First-principles data

| formula | system | theory | remark | result |
|---|---|---|---|---|
| amorphous Ga2O3 | Ga atom (neighbours O at 1.81, 1.84, 1.85 and 1.87 Å; nearest metal Ga at 2.76 Å; 4.87 Å from the defect) at an O vacancy (charge +1; the missing O was bonded to 2 Ga; nearest metals Ga at 1.9 Å, Ga at 2.9 Å, Ga at 3.1 Å, Ga at 3.4 Å and Ga at 3.5 Å) | DFT-r2SCAN | a learned potential made the glass; this form is never the stable one in HSE06 | net s spin on the atom (in its PAW sphere) 0.001 electrons; net p spin on the atom (in its PAW sphere) 0.001 electrons; net d spin on the atom (in its PAW sphere) 0.001 electrons |
| amorphous InGaZnO4 with a low mass density of 5.24 g cm⁻³ | Zn atom (neighbours O at 1.86, 1.94, 2.14 and 2.17 Å; H at 1.76 Å; nearest metal Zn at 2.87 Å; 1.76 Å from the defect) at interstitial H (charge 0; as H on metal; nearest metals Zn at 1.8 Å, Ga at 3.1 Å, Zn at 3.2 Å, In at 3.2 Å and In at 3.3 Å) | DFT-r2SCAN | a learned potential made the glass; this form is never the stable one in HSE06 | net s spin on the atom (in its PAW sphere) -0.019 electrons; net p spin on the atom (in its PAW sphere) 0.011 electrons; net d spin on the atom (in its PAW sphere) 0.083 electrons |
| amorphous gallium zinc oxide with an atomic Ga:Zn ratio of 5:1 | Ga atom (neighbours O at 1.83, 1.87 and 1.89 Å; nearest metal Ga at 2.63 Å; 1.85 Å from the defect) with the most spin in its sphere at an O vacancy holding one H (charge 0; as H on metal; the missing O was bonded to 3 Ga; nearest metals Ga at 1.7 Å, Ga at 1.9 Å, Ga at 2.1 Å, Ga at 3.4 Å and Ga at 3.5 Å) | LAK on r2SCAN geometries | a learned potential made the glass; it may ionize in a larger cell; this form is never the stable one in HSE06 | net s spin on the atom (in its PAW sphere) 0.085 electrons; net p spin on the atom (in its PAW sphere) 0.070 electrons; net d spin on the atom (in its PAW sphere) 0.010 electrons |
| amorphous Ga-Zn oxide (Ga:Zn = 1:1) | Ga atom (neighbours O at 1.83, 1.84, 1.87 and 1.93 Å; nearest metal Zn at 3.07 Å; 4.59 Å from the defect) at an O vacancy (charge +1; the missing O was bonded to 2 Ga and 1 Zn; nearest metals Ga at 1.7 Å, Ga at 2.9 Å, Zn at 3.0 Å, Ga at 3.0 Å and Ga at 3.7 Å) | HSE06 on r2SCAN geometries | a learned potential made the glass; this form is never the stable one in HSE06 | net s spin on the atom (in its PAW sphere) 0.004 electrons; net p spin on the atom (in its PAW sphere) 0.003 electrons; net d spin on the atom (in its PAW sphere) 0.001 electrons |
| amorphous In-Ga-Zn oxide (In:Ga:Zn = 1:2:1) | O atom (neighbours Ga at 1.81 Å (which has 3 O), In at 2.09 Å (6 O), In at 2.09 Å (5 O); 2.91 Å from the defect) at an O vacancy (charge +1; the missing O was bonded to 1 In, 1 Ga and 1 Zn; nearest metals Ga at 1.9 Å, In at 2.1 Å, Zn at 2.1 Å, Zn at 3.4 Å and Ga at 3.5 Å) | HSE06 on r2SCAN geometries | a learned potential made the glass; this form is never the stable one in HSE06 | net s spin on the atom (in its PAW sphere) 0.003 electrons; net p spin on the atom (in its PAW sphere) 0.033 electrons |
| amorphous In-Ga-Zn oxide (In:Ga:Zn = 1:4:1) | O atom (neighbours Ga at 1.87 Å (which has 4 O), Ga at 1.90 Å (3 O), In at 2.17 Å (6 O); 3.35 Å from the defect) at an O vacancy holding one H (charge 0; as H on metal; the missing O was bonded to 2 Ga and 1 Zn; nearest metals Ga at 1.7 Å, Ga at 2.0 Å, Zn at 2.2 Å, Ga at 3.3 Å and Ga at 3.3 Å) | HSE06 on r2SCAN geometries | a learned potential made the glass; it may ionize in a larger cell; this form is never the stable one in HSE06 | net s spin on the atom (in its PAW sphere) 0.011 electrons; net p spin on the atom (in its PAW sphere) 0.062 electrons |
| amorphous In-Ga-Zn oxide (In:Ga:Zn = 2:3:1) | O atom (neighbours Ga at 1.85 Å (which has 4 O), Zn at 1.92 Å (4 O), In at 2.08 Å (4 O); 3.16 Å from the defect) at an O vacancy holding one H (charge 0; as H on metal; the missing O was bonded to 1 In and 2 Ga; nearest metals Ga at 1.9 Å, In at 1.9 Å, Ga at 2.1 Å, Ga at 3.1 Å and Ga at 3.6 Å) | DFT-r2SCAN | a learned potential made the glass; this form is never the stable one in HSE06 | net s spin on the atom (in its PAW sphere) 0.006 electrons; net p spin on the atom (in its PAW sphere) 0.044 electrons |
| amorphous mixed oxide of indium, gallium and zinc in the atomic proportions 1:1:4 | Zn atom (neighbours O at 1.93, 1.96 and 1.97 Å; H at 1.80 Å; nearest metal Zn at 2.88 Å; 1.8 Å from the defect) at an O vacancy holding two H (charge +1; as two H on metals; the missing O was bonded to 1 In and 3 Zn; nearest metals Zn at 1.8 Å, Zn at 1.9 Å, Zn at 2.1 Å, In at 2.6 Å and Ga at 3.2 Å) | DFT-r2SCAN | a learned potential made the glass; this form is never the stable one in HSE06 | net s spin on the atom (in its PAW sphere) 0.004 electrons; net p spin on the atom (in its PAW sphere) 0.015 electrons; net d spin on the atom (in its PAW sphere) 0.018 electrons |
| amorphous mixed oxide of indium, gallium and zinc in the atomic proportions 1:3:2 | H atom (neighbours Zn at 1.80 Å (which has 3 O); nearest O at 2.08 and 2.75 Å) with the most spin in its sphere at an O vacancy holding two H (charge +1; as two H on metals; the missing O was bonded to 1 In, 1 Ga and 2 Zn; nearest metals Ga at 1.7 Å, Zn at 1.9 Å, Zn at 2.3 Å, In at 2.8 Å and Zn at 3.5 Å) | DFT-r2SCAN | a learned potential made the glass; this form is never the stable one in HSE06 | net s spin on the atom (in its PAW sphere) 0.285 electrons |
| amorphous In-Ga-Zn oxide (In:Ga:Zn = 4:2:3) | O atom (neighbours Zn at 1.90 Å (which has 4 O), In at 2.12 Å (5 O), In at 2.15 Å (5 O); 2.33 Å from the defect) at interstitial H (charge 0; as H on metal; nearest metals Zn at 1.7 Å, In at 2.4 Å, Zn at 3.0 Å, In at 3.2 Å and Zn at 3.2 Å) | HSE06 on r2SCAN geometries | a learned potential made the glass; the structure isn't a minimum in HSE06; this form is never the stable one in HSE06 | net s spin on the atom (in its PAW sphere) 0.007 electrons; net p spin on the atom (in its PAW sphere) 0.139 electrons |
| amorphous In-Ga-Zn oxide (In:Ga:Zn = 1:3:6) | In atom (neighbours O at 2.07, 2.16, 2.29 and 2.63 Å; nearest metal Zn at 3.20 Å; 2.04 Å from the defect) with the most spin in its sphere at an O vacancy (charge +1; the missing O was bonded to 1 In and 2 Zn; nearest metals In at 2.0 Å, Zn at 2.5 Å, Zn at 2.9 Å, Zn at 2.9 Å and Zn at 3.0 Å) | LAK on r2SCAN geometries | a learned potential made the glass; it may ionize in a larger cell; this form is never the stable one in HSE06 | net s spin on the atom (in its PAW sphere) 0.196 electrons; net p spin on the atom (in its PAW sphere) 0.081 electrons; net d spin on the atom (in its PAW sphere) -0.007 electrons |
| amorphous mixed oxide of indium, gallium and zinc in the atomic proportions 3:1:1 | O atom (neighbours Zn at 1.95 Å (which has 4 O), In at 2.04 Å (4 O), In at 2.11 Å (6 O); 3.3 Å from the defect) at an O vacancy (charge +1; the missing O was bonded to 2 In and 1 Ga; nearest metals Ga at 1.8 Å, In at 2.0 Å, In at 2.9 Å, In at 3.3 Å and Zn at 3.3 Å) | LAK on r2SCAN geometries | a learned potential made the glass; this form is never the stable one in HSE06 | net s spin on the atom (in its PAW sphere) 0.004 electrons; net p spin on the atom (in its PAW sphere) 0.045 electrons |
| amorphous mixed oxide of indium, gallium and zinc in the atomic proportions 2:1:3 | Zn atom (neighbours O at 1.89, 1.96 and 1.98 Å; nearest metal In at 2.77 Å; 1.91 Å from the defect) with the most spin in its sphere at an O vacancy (charge +1; the missing O was bonded to 3 In and 1 Zn; nearest metals Zn at 1.9 Å, In at 2.1 Å, In at 2.6 Å, In at 2.6 Å and In at 3.2 Å) | DFT-r2SCAN | a learned potential made the glass; it may ionize in a larger cell; this form is never the stable one in HSE06 | net s spin on the atom (in its PAW sphere) 0.063 electrons; net p spin on the atom (in its PAW sphere) 0.062 electrons; net d spin on the atom (in its PAW sphere) 0.006 electrons |
| amorphous mixed oxide of indium, gallium and zinc in the atomic proportions 1:1:2 | O atom (neighbours Zn at 1.95 Å (which has 4 O), Zn at 1.98 Å (4 O), Zn at 1.98 Å (4 O), In at 2.24 Å (4 O); 3.75 Å from the defect) at an O vacancy (charge +1; the missing O was bonded to 2 In and 1 Ga; nearest metals In at 2.1 Å, Ga at 2.5 Å, In at 2.6 Å, Zn at 3.1 Å and In at 4.0 Å) | HSE06 on r2SCAN geometries | a learned potential made the glass; this form is never the stable one in HSE06 | net s spin on the atom (in its PAW sphere) 0.008 electrons; net p spin on the atom (in its PAW sphere) 0.070 electrons |
| amorphous mixed oxide of indium, gallium and zinc in the atomic proportions 5:1:6 | Ga atom (neighbours O at 1.84, 1.85, 1.86 and 1.87 Å; nearest metal Zn at 2.96 Å; 4.48 Å from the defect) at an O vacancy holding two H (charge +1; as one H on metal and a hydroxyl; the missing O was bonded to 2 In and 1 Ga; nearest metals Ga at 1.9 Å, In at 2.4 Å, In at 2.5 Å, Zn at 3.2 Å and Zn at 3.7 Å) | DFT-r2SCAN | a learned potential made the glass; this form is never the stable one in HSE06 | net s spin on the atom (in its PAW sphere) 0.004 electrons; net p spin on the atom (in its PAW sphere) 0.004 electrons; net d spin on the atom (in its PAW sphere) 0.001 electrons |
| amorphous gallium zinc oxide with an atomic Ga:Zn ratio of 2:1 | Ga atom (neighbours O at 1.83, 1.85, 1.87 and 1.88 Å; nearest metal Ga at 3.03 Å; 4.53 Å from the defect) at an O vacancy (charge +1; the missing O was bonded to 2 Ga and 1 Zn; nearest metals Ga at 1.7 Å, Ga at 1.8 Å, Zn at 2.2 Å, Zn at 3.0 Å and Ga at 3.0 Å) | DFT-r2SCAN | a learned potential made the glass; this form is never the stable one in HSE06 | net s spin on the atom (in its PAW sphere) 0.003 electrons; net p spin on the atom (in its PAW sphere) 0.003 electrons; net d spin on the atom (in its PAW sphere) 0.001 electrons |
| amorphous gallium zinc oxide with an atomic Ga:Zn ratio of 1:5 | O atom (neighbours Zn at 1.83 Å (which has 3 O), Zn at 2.00 Å (4 O), Zn at 2.01 Å (4 O), Zn at 2.18 Å (4 O); 2.49 Å from the defect) at an O vacancy (charge +1; the missing O was bonded to 4 Zn; nearest metals Zn at 2.0 Å, Zn at 2.0 Å, Zn at 2.1 Å, Zn at 2.2 Å and Zn at 2.8 Å) | HSE06 on r2SCAN geometries | a learned potential made the glass; it may ionize in a larger cell; this form is never the stable one in HSE06 | net s spin on the atom (in its PAW sphere) 0.006 electrons; net p spin on the atom (in its PAW sphere) 0.026 electrons |
| amorphous indium zinc oxide with an atomic In:Zn ratio of 1:5 | Zn atom (neighbours O at 1.92, 1.96, 2.05 and 2.11 Å; H at 2.23 Å; nearest metal Zn at 2.97 Å; 2.23 Å from the defect) at interstitial H (charge 0; as H on metal; nearest metals Zn at 1.7 Å, Zn at 2.2 Å, Zn at 2.6 Å, In at 2.6 Å and Zn at 2.6 Å) | LAK on r2SCAN geometries | a learned potential made the glass; this form is never the stable one in HSE06 | net s spin on the atom (in its PAW sphere) -0.004 electrons; net p spin on the atom (in its PAW sphere) -0.004 electrons; net d spin on the atom (in its PAW sphere) 0.009 electrons |
| amorphous gallium zinc oxide with an atomic Ga:Zn ratio of 1:2 | Zn atom (neighbours O at 1.96, 1.98, 1.99 and 2.02 Å; nearest metal Zn at 2.91 Å; 2.9 Å from the defect) at interstitial H (charge 0; as H on metal; nearest metals Zn at 1.6 Å, Zn at 1.7 Å, Ga at 2.6 Å, Zn at 2.7 Å and Zn at 2.9 Å) | LAK on r2SCAN geometries | a learned potential made the glass; the structure isn't a minimum in HSE06; this form is never the stable one in HSE06 | net s spin on the atom (in its PAW sphere) -0.002 electrons; net p spin on the atom (in its PAW sphere) -0.002 electrons; net d spin on the atom (in its PAW sphere) 0.003 electrons |
| amorphous In-Ga-Zn oxide (In:Ga:Zn = 4:1:1) | H atom (neighbours In at 2.20 Å (which has 6 O); nearest O at 2.30 and 2.39 Å) with the most spin in its sphere at interstitial H (charge 0; as H on metal; nearest metals In at 2.2 Å, In at 2.6 Å, Ga at 2.6 Å, In at 2.7 Å and In at 3.0 Å) | DFT-r2SCAN | a learned potential made the glass; the structure isn't a minimum in HSE06; this form is never the stable one in HSE06 | net s spin on the atom (in its PAW sphere) 0.294 electrons |